Calculated properties

AlCrO₄H₂ (space group No. 164); r2SCAN; magnetization M: 0.00 μB/atom
Mn₄Bi₃As (space group No. 187); r2SCAN (remark: the magnetic order is undecided); magnetization M: 0.00 μB/atom
CsAlMo₂O₈ (space group No. 164); HSE06; magnetization M: 0.00 μB/atom
SnTa2MoS6 (space group P6322); r2SCAN; magnetization M: 0.00 μB/atom
LaCd₃Bi₃ (space group No. 194); r2SCAN; magnetization M: 0.00 μB/atom
Li₈Sb₂O₉ (space group No. 12); r2SCAN; magnetization M: 0.00 μB/atom
EuMnSbH (space group P4/nmm); r2SCAN; magnetization M: 0.00 μB/atom
BPS4 (space group I222); r²SCANh; magnetization M: 0.00 μB/atom
K3Co3GeO8 (space group P-4); r²SCAN+U (remark: the magnetic order is undecided); magnetization M: 0.27 μB/atom
NaScSnF₆ (space group No. 15); r2SCAN; magnetization M: 0.00 μB/atom
NaMnZnAs2 (space group I-4m2); r2SCAN; magnetization M: 0.80 μB/atom
BaTl2 (space group P63/mmc); r2SCAN; magnetization M: 0.00 μB/atom
Ta₃V₂Os₃ (space group No. 25); r2SCAN; magnetization M: 0.00 μB/atom
ZrCo₃B₂ (space group No. 166); PBE; magnetization M: 0.00 μB/atom
Mn3(BF4)2F4 (space group C2); r²SCAN+U; magnetization M: 0.00 μB/atom
Ca3YSb3 (space group Cc); r²SCAN+rVV10; magnetization M: 0.00 μB/atom
Rb₂CuInCl₆ (space group No. 166); r²SCAN+rVV10; magnetization M: 0.00 μB/atom
SrNiF₆ (space group No. 166); r2SCAN; magnetization M: 0.00 μB/atom
MoS2 (space group P63/mmc); HSE06+D3; magnetization M: 0.00 μB/atom
La4Hf3O12 (space group R-3); PBE; magnetization M: 0.00 μB/atom
CuMg₂CrSe₄ (space group No. 65); r²SCAN+rVV10; magnetization M: 0.00 μB/atom
Sr2Co2O5 (space group P4/nbm); r²SCAN+U; magnetization M: 0.00 μB/atom
TlBiO₂ (space group No. 99); rev-vdW-DF2; magnetization M: 0.00 μB/atom
Cu3(TeO3)2F2 (space group C2/m); r²SCAN+D4; magnetization M: 0.08 μB/atom
kesterite Cu2CdGeS4 (space group I-4); r2SCAN; magnetization M: 0.00 μB/atom
K4CdBr6 (space group Im-3m); r²SCAN+rVV10; magnetization M: 0.00 μB/atom
LaIr₂Ge₂ (space group No. 139); r2SCAN; magnetization M: 0.00 μB/atom
CsSmZnTe₃ (space group No. 63); PBE (remark: 4f moments left out); magnetization M: 0.00 μB/atom
BaSrTa₂O₆ (space group No. 225); r2SCAN; magnetization M: 0.00 μB/atom
NaAgI₂ (space group No. 123); r2SCAN; magnetization M: 0.00 μB/atom
LiNiO₂ (space group No. 5); r²SCAN+U; magnetization M: 0.00 μB/atom
HgO (space group No. 148); r²SCAN+rVV10; magnetization M: 0.00 μB/atom